formula; space group; case; method; D(E) averaged from about 0.2 eV below to about 0.2 eV above EF [states/eV per atom]
Rh4NiZn; C2/m; -; vdW-DF3-opt2; 1.492
(110) WRhPt surface; Imm2; 8.9 Å thick layer; TM; 0.912